First-principles data

crystal  space group  case  method  remark  result
AlAuC2V4  #187  -  TPSS  doubtful: it includes the strain energy of another functional's geometry  formation energy -0.51 eV per atom
GeC2N4  Pn-3m  -  PBEsol  doubtful: the cell is unstable against strain in DFT  elastic constant C11 78.76 GPa; elastic constant C12 109.0 GPa; elastic constant C44 -40.61 GPa
Br2GeI2Rb2  #139  +2% biaxial strain parallel to (001), zero out-of-plane strain  LAK  -  electron effective mass 0.24 electron masses
Al3B3N5Sb  #8  -  PBEsol+D3(BJ)  -  density of states within about 0.4 eV of the Fermi level 0.161 states/eV per atom
Ce2Fe3Ge9La  #42  +1.5% biaxial strain parallel to (001), zero out-of-plane strain  PET-OMat-S (machine-learned potential)  -  energy relative to the unstrained cell 5.694 meV/atom; mean in-plane stress, positive in tension 3.150 GPa
Co5Ge3  #65  +1.2% (010) biaxial strain  GAM  -  density of states within about 0.2 eV of the Fermi level 0.817 states/eV per atom; spin polarisation near the Fermi level -36.62 %; largest spin moment on one atom 1.119 μB
Ag8In2Sb  #12  -  SG4  -  density of states within about 0.4 eV of the Fermi level 0.260 states/eV per atom
LaO2Rb  #166  -  GW (G0W0 from PBEsol)  -  calculated band gap 4.79 eV
Ge3As2Sb  C2/m  +3% biaxial strain in the (001) plane  HSEsol  -  calculated band gap 0.69 eV
iron digermanide  #123  opposite spins on successive (100) layers  AM05  doubtful: it includes the strain energy of another functional's geometry  energy relative to the ferromagnetic start 0.64 meV per Fe atom
Ni7Ru3  #12  -  MACE-MPA-0 (machine-learned potential)  -  lowest optical phonon at the zone centre (negative if imaginary) 99.88 cm⁻¹
C18H16Cl2N4Pd  #2  -  rVV10  -  calculated band gap 2.28 eV
anti-Ruddlesden–Popper Bi2Ca4O  -  +1% [100] uniaxial strain  HSE06  -  volume 26.8 Å³ per atom
O9Pb3Ti2Zr  #123  pressure: 3 GPa  PBEsol  -  hole mass (harmonic mean over directions) 0.413 m_e
ordered Rb0.8K0.2I  #71  -  r²SCAN  -  formation energy -1.84 eV per atom
orthorhombic tritantalum pentanitride  -  -  r²SCAN  -  electron effective mass 0.45 electron masses
AlC2GeMo4  #187  -  r2SCAN+rVV10  -  density of states within about 0.2 eV of the Fermi level 0.532 states/eV per atom
Ag3Cu4Rh  #10  +1.6% (001) biaxial strain  r²SCAN  -  longest distance from Ag to its first shell of neighbours 2.814 Å; strain normal to the (001) plane -1.350 %
ClPTa  #8  -  r²SCAN  -  density of states within about 0.2 eV of the Fermi level 0.269 states/eV per atom
MoNi7  #187  +0.5% (0001) biaxial strain  PET-OMat-S (machine-learned potential)  -  volume 11.4 Å³ per atom
NaO2Tb  #74  -  PBEsol  -  volume 13.4 Å³ per atom
MoNi5  P-62m  -  SevenNet-l3i5 (machine-learned potential)  -  elastic constant C44 44.03 GPa; Poisson's ratio (Hill average) 0.377; longitudinal speed of sound in a polycrystal 5.639 km/s; transverse speed of sound in a polycrystal 2.508 km/s; elastic Debye temperature 373.3 K
AlCo5Cu  #107  +1.6% (001) biaxial strain  EV93  -  calculated band gap 0.00 eV
1T-titanium disulphide  #164  -2% [0001] uniaxial strain  r2SCAN+D3(BJ)  -  mean transverse strain 0.127 %